[DFT-r2SCAN] polar o-Hf₀.₅Zr₀.₅O₂ with 6.25% of the cations replaced by Ti, (001) film, +1% epitaxial strain, one Hf₁₅Zr₁₅Ti₂O₆₄ SQS supercell (remark: not checked against measurements): mean static k value at fixed strain = 27.1, ε_⊥ (static, normal to the film plane, fixed strain) = 28.8, one third of the trace of the optical dielectric tensor = 4.96, low-frequency dielectric constant along [100], the long axis, at constant strain = 22.3, ε_22^S (static) = 30.3, ε_33^S (static, polar axis c) = 28.8
[DFT-r2SCAN] polar Pca2₁ phase of HfO₂ with 6.25 cat.% Sc and compensating vacancies on 1.56% of O sites, (001) film, +2% epitaxial strain, one Hf₃₀Sc₂O₆₃ SQS supercell (remark: not checked against measurements): mean static k value at fixed strain = 24.0, ε_⊥ (static, normal to the film plane, fixed strain) = 24.7, one third of the trace of the optical dielectric tensor = 4.65, low-frequency dielectric constant along [100], the long axis, at constant strain = 20.3, ε_22^S (static) = 27.1, ε_33^S (static, polar axis c) = 24.7
[DFT-PBEsol] tetragonal (P42/nmc) ZrO₂:Y with Y at a cation-site fraction of 6.25% and compensating V_O at an O-site fraction of 1.56%, +1% biaxial strain relative to the polar phase's (111) plane, lowest-energy orientation for this phase, one Zr₃₀Y₂O₆₃ SQS cell (remark: the same calculation in r2SCAN+rVV10 missed its lab check): mean static k value at fixed strain = 45.8, static ε^S_33 in the film frame, fourfold axis at ~55° to the film normal = 33.3, smallest principal component of the clamped static dielectric tensor = 21.6, median principal value of the static relative permittivity tensor, constant strain = 42.3, greatest principal value of the static relative permittivity tensor at zero strain change = 73.5
[r²SCAN+rVV10] Ti-doped m-HfO₂ (P21/c), 6.25 cat% Ti, +3% biaxial strain relative to the polar phase's (111) plane, lowest-energy orientation for this phase, one Hf₃₀Ti₂O₆₄ SQS cell (remark: not checked against measurements): mean static k value at fixed strain = 20.0, static permittivity normal to the film at fixed strain, with its long axis at about 55° to the film's normal, its twofold axis at about 55° to the film's normal and the normal within its obtuse angle = 20.4, one third of the trace of the optical dielectric tensor = 4.83, smallest principal component of the clamped static dielectric tensor = 15.7, median principal value of the static relative permittivity tensor, constant strain = 21.1, greatest principal value of the static relative permittivity tensor at zero strain change = 23.2
[r²SCAN+rVV10] polar Pca2₁ phase of ZrO₂ with 6.25 cat.% La and compensating vacancies on 1.56% of O sites, 0 GPa, Zr₃₀La₂O₆₃ quasirandom supercell, single configuration: mean static k value at fixed strain = 26.2, low-frequency dielectric constant along [100], the long axis, at constant strain = 22.4, ε_22^S (static) = 27.2, ε_33^S (static, polar axis c) = 29.0
[DFT-HSE06] tetragonal (P42/nmc) Hf0.5Zr0.5O2 with N on 1.56% of the anion sites and F on 1.56% of the anion sites, 0 GPa, Hf₁₆Zr₁₆O₆₂NF quasirandom supercell, single configuration (remark: the same calculation in r2SCAN+rVV10 missed its lab check; the tetragonal cell is distorted, and is tetragonal only on average; functionals disagree widely): mean static k value at fixed strain = 26.6, smallest principal component of the clamped static dielectric tensor = 18.8, median principal value of the static relative permittivity tensor, constant strain = 26.2, greatest principal value of the static relative permittivity tensor at zero strain change = 34.9
[r²SCAN+rVV10 with PBEsol's Born charges and ε∞] CaZrO₃ with the perovskite structure, (001) film at +3% biaxial strain, space group Cc, pseudocubic axes a ≤ b, single domain at 0 K and fixed strain (remark: not checked against measurements): isotropic average of the static dielectric tensor = 24.3, out-of-plane static dielectric constant = 21.1, total (electronic + ionic) dielectric constant along a = 25.9, static permittivity in the b direction = 26.0, static dielectric tensor component ε_cc = 21.1
[DFT-HSE06] tetragonal (P42/nmc) HfO2 with Gd on 6.25% of the cation sites and Nb on 6.25% of the cation sites, stress-free, one quasi-random Hf28Gd2Nb2O64 cell (remark: the same calculation in r2SCAN+rVV10 missed its lab check; the tetragonal cell is distorted, and is tetragonal only on average; linear only in small fields): mean static k value at fixed strain = 39.3, smallest principal component of the clamped static dielectric tensor = 20.5, median principal value of the static relative permittivity tensor, constant strain = 41.8, greatest principal value of the static relative permittivity tensor at zero strain change = 55.8
[DFT-r2SCAN] polar o-Hf₀.₅Zr₀.₅O₂ with 6.25% of the cations replaced by Ce, (001) film, -2% epitaxial strain, one Hf₁₅Zr₁₅Ce₂O₆₄ SQS supercell (remark: not checked against measurements): mean static k value at fixed strain = 23.1, ε_⊥ (static, normal to the film plane, fixed strain) = 25.2, one third of the trace of the optical dielectric tensor = 5.02, low-frequency dielectric constant along [100], the long axis, at constant strain = 20.1, ε_22^S (static) = 24.1, ε_33^S (static, polar axis c) = 25.2
[DFT-PBEsol] polar orthorhombic (Pca21) Hf0.5Zr0.5O2 with Ca on 3.12% of the cation sites and compensating vacancies on 1.56% of the O sites, (001) film at +3% biaxial strain, one quasi-random Zr16Hf15CaO63 cell (remark: not checked against measurements): mean static k value at fixed strain = 29.0, ε_⊥ (static, normal to the film plane, fixed strain) = 29.9, one third of the trace of the optical dielectric tensor = 5.24, low-frequency dielectric constant along [100], the long axis, at constant strain = 23.0, ε_22^S (static) = 34.0, ε_33^S (static, polar axis c) = 29.9
[DFT-r2SCAN] monoclinic (P21/c) ZrO2 with Al on 12.5% of the cation sites and compensating vacancies on 3.12% of the O sites, stress-free, one quasi-random Zr28Al4O62 cell: mean static k value at fixed strain = 20.5, smallest principal component of the clamped static dielectric tensor = 17.0, median principal value of the static relative permittivity tensor, constant strain = 20.9, greatest principal value of the static relative permittivity tensor at zero strain change = 23.7
[DFT-r2SCAN] Ce-doped m-HfO₂ (P21/c), 6.25 cat% Ce, -2% biaxial strain relative to the polar phase's (001) plane, lowest-energy orientation for this phase, one Hf₃₀Ce₂O₆₄ SQS cell (remark: not checked against measurements): mean static k value at fixed strain = 17.8, ε_⊥ at constant strain (long axis ∥ film normal, twofold axis in the film plane) = 15.5, one third of the trace of the optical dielectric tensor = 4.71, smallest principal component of the clamped static dielectric tensor = 15.1, median principal value of the static relative permittivity tensor, constant strain = 18.7, greatest principal value of the static relative permittivity tensor at zero strain change = 19.6
[r²SCAN+rVV10] Hf₀.₅Zr₀.₅O₂:Al (12.5 cat%) in the monoclinic P21/c phase with compensating V_O on 3.12% of sites, 0% biaxial strain relative to the polar phase's (001) plane, lowest-energy orientation for this phase, one Hf₁₄Zr₁₄Al₄O₆₂ SQS cell (remark: not checked against measurements): mean static k value at fixed strain = 17.9, ε_⊥ at constant strain (long axis ∥ film normal, twofold axis in the film plane) = 15.5, one third of the trace of the optical dielectric tensor = 4.55, smallest principal component of the clamped static dielectric tensor = 15.5, median principal value of the static relative permittivity tensor, constant strain = 18.9, greatest principal value of the static relative permittivity tensor at zero strain change = 19.5
[DFT-r2SCAN] monoclinic (P21/c) Hf0.5Zr0.5O2 with La on 6.25% of the cation sites, compensating vacancies on 1.56% of the O sites and uncompensated vacancies on 1.56% of the O sites, stress-free, one quasi-random Hf15Zr15La2O62 cell (remark: not checked against measurements): mean static k value at fixed strain = 20.1, one third of the trace of the optical dielectric tensor = 5.07, smallest principal component of the clamped static dielectric tensor = 16.8, median principal value of the static relative permittivity tensor, constant strain = 20.8, greatest principal value of the static relative permittivity tensor at zero strain change = 22.8
[r²SCAN+rVV10] HfO₂:Fe (18.8 cat%) in the monoclinic P21/c phase with compensating V_O on 4.69% of sites, 0 GPa, Hf₂₆Fe₆O₆₁ quasirandom supercell, single configuration (remark: an electronic state is unsure): mean static k value at fixed strain = 18.0, smallest principal component of the clamped static dielectric tensor = 15.6, median principal value of the static relative permittivity tensor, constant strain = 19.0, greatest principal value of the static relative permittivity tensor at zero strain change = 19.3
[DFT (LDA)] SrTiO₃ with the perovskite structure, (111) film clamped to the lattice of SrMoO3, space group P1, pseudocubic axes a ≤ b ≤ c, single domain at 0 K and fixed strain (remark: the same calculation in r2SCAN+rVV10 missed its lab check; a very soft mode makes the permittivity uncertain normal to the film; functionals disagree over twofold along one direction; functionals give different space groups; the cell is polar, so this may be a frozen ferroelectric's response; omits the quantum motion that keeps real SrTiO3 non-polar): isotropic average of the static dielectric tensor = 520, out-of-plane static dielectric constant = 366, total (electronic + ionic) dielectric constant along a = 249, static permittivity in the b direction = 920, static dielectric tensor component ε_cc = 382